crystal	system	functional	remark	estimated outward kinetic energy Ek retained by SiCl2 after ejection by a recoil of 9.059 eV [eV]	estimated outward kinetic energy Ek retained by SiCl2 after ejection by a recoil of 11.38 eV [eV]	estimated outward kinetic energy Ek retained by SiCl2 after ejection by a recoil of 14.04 eV [eV]
Si(100)-(2×1) with Cl-saturated dimers (1 Cl on each dimer Si)	recoil ejection of SiCl from the surface, SiCl fragment given one common velocity, bound to the surface by 3 Si-Si bonds with its Si 1.94 Å lower than the top atom of the slab, 50° off the outward normal along a random unobstructed azimuth, 1.18 nm² lateral cell, 0 K	r2SCAN molecular dynamics	not checked against measurements	0.18	1.34	1.88